r²SCAN run on La2TiPd4Sb3 in P-4m2 finished: nearest-neighbour bond length d(Pd–Sb) = 2.63 Å, nearest-neighbour bond length d(Ti–Pd) = 2.64 Å, nearest-neighbour bond length d(La–Sb) = 3.37 Å
r2SCAN+U run on CoLa2CaO6 in P-1 finished: nearest-neighbour bond length d(Co–O) = 1.88 Å, nearest-neighbour bond length d(Ca–O) = 2.23 Å, nearest-neighbour bond length d(La–O) = 2.41 Å
r²SCAN run on GaPd6Sc2 in R-3m finished: nearest-neighbour bond length d(Pd–Ga) = 2.39 Å, nearest-neighbour bond length d(Sc–Pd) = 2.87 Å
r²SCAN run on Rh2SbO6 in P42/mnm finished: nearest-neighbour bond length d(Rh–O) = 1.98 Å, nearest-neighbour bond length d(Sb–O) = 1.99 Å
r²SCAN run on Pd9V2Mg in P4/mmm finished: nearest-neighbour bond length d(V–Pd) = 2.67 Å, NN Pd–Pd separation = 2.73 Å, nearest-neighbour bond length d(Mg–Pd) = 2.74 Å
r2SCAN+U+rVV10 run on MoSrKCl6 in P-31c finished: nearest-neighbour bond length d(Mo–Cl) = 2.48 Å, nearest-neighbour bond length d(Sr–Cl) = 2.89 Å, nearest-neighbour bond length d(K–Cl) = 3.08 Å
r2SCAN+rVV10 run on Np2UK2S6 in C2/m finished: nearest-neighbour bond length d(U–S) = 2.70 Å, nearest-neighbour bond length d(Np–S) = 2.79 Å, nearest-neighbour bond length d(K–S) = 3.21 Å
r2SCAN+rVV10 run on MnK4As2S8 in P2/c finished: nearest-neighbour bond length d(As–S) = 2.13 Å, nearest-neighbour bond length d(Mn–S) = 2.55 Å, nearest-neighbour bond length d(K–S) = 3.11 Å
r2SCAN+rVV10 run on SnBaTl2Se4 in I-42m finished: nearest-neighbour bond length d(Sn–Se) = 2.56 Å, nearest-neighbour bond length d(Tl–Se) = 3.21 Å, nearest-neighbour bond length d(Ba–Se) = 3.23 Å
r2SCAN+rVV10 run on Ce3Br7Cl in P3m1 finished: nearest-neighbour bond length d(Ce–Cl) = 2.90 Å, nearest-neighbour bond length d(Ce–Br) = 2.95 Å
r2SCAN+rVV10 run on ZrPaI4 in Cm finished: nearest-neighbour bond length d(Zr–I) = 2.94 Å, nearest-neighbour bond length d(Pa–I) = 3.07 Å
r²SCAN run on TcAc2O6 in P21/c finished: nearest-neighbour bond length d(Tc–O) = 1.88 Å, nearest-neighbour bond length d(Ac–O) = 2.49 Å
r²SCAN run on RhRbS2 in R-3m finished: nearest-neighbour bond length d(Rh–S) = 2.42 Å, nearest-neighbour bond length d(Rb–S) = 3.22 Å
r²SCAN run on RbNdSi(CN2)4 in I-4 finished: nearest-neighbour bond length d(C–N) = 1.18 Å, nearest-neighbour bond length d(Si–N) = 1.71 Å, nearest-neighbour bond length d(Nd–N) = 2.49 Å, nearest-neighbour bond length d(Rb–C) = 3.32 Å
r²SCAN run on Ru4PrB4 in I41/acd finished: NN B–B separation = 1.82 Å, nearest-neighbour bond length d(Ru–B) = 2.14 Å, nearest-neighbour bond length d(Pr–Ru) = 2.96 Å
r²SCAN run on ZnY6Si2S14 in P3 finished: nearest-neighbour bond length d(Si–S) = 2.10 Å, nearest-neighbour bond length d(Zn–S) = 2.49 Å, nearest-neighbour bond length d(Y–S) = 2.72 Å
r²SCAN run on GaY4C2S in P-6m2 finished: nearest-neighbour bond length d(Y–C) = 2.50 Å, nearest-neighbour bond length d(Y–S) = 2.84 Å, nearest-neighbour bond length d(Y–Ga) = 3.26 Å
r²SCAN run on Zr2NbZn6 in P6/mmm finished: NN Zn–Zn separation = 2.44 Å, nearest-neighbour bond length d(Nb–Zn) = 2.89 Å, nearest-neighbour bond length d(Zr–Zn) = 2.93 Å
r²SCAN run on Ga3Ir4NiLa2 in P-4m2 finished: nearest-neighbour bond length d(Ir–Ga) = 2.49 Å, nearest-neighbour bond length d(Ni–Ir) = 2.51 Å, nearest-neighbour bond length d(La–Ga) = 3.25 Å
r²SCAN run on AgCu3 in P4/nmm finished: NN Cu–Cu separation = 2.48 Å, NN Ag–Ag separation = 2.72 Å
r²SCAN run on HfNb3C2As2 in P3m1 finished: nearest-neighbour bond length d(Nb–C) = 2.24 Å, nearest-neighbour bond length d(Hf–C) = 2.28 Å, nearest-neighbour bond length d(Nb–As) = 2.65 Å
r2SCAN+U run on LaTi4P6O24 in P1 finished: nearest-neighbour bond length d(P–O) = 1.49 Å, nearest-neighbour bond length d(Ti–O) = 1.87 Å, nearest-neighbour bond length d(La–O) = 2.44 Å
r²SCAN run on Ru2VTaSb2 in Pm finished: nearest-neighbour bond length d(V–Ru) = 2.59 Å, nearest-neighbour bond length d(Ru–Sb) = 2.60 Å, nearest-neighbour bond length d(Ta–Ru) = 2.64 Å
r²SCAN run on Bi2AlSc6 in P-62m finished: nearest-neighbour bond length d(Sc–Al) = 2.80 Å, nearest-neighbour bond length d(Sc–Bi) = 3.00 Å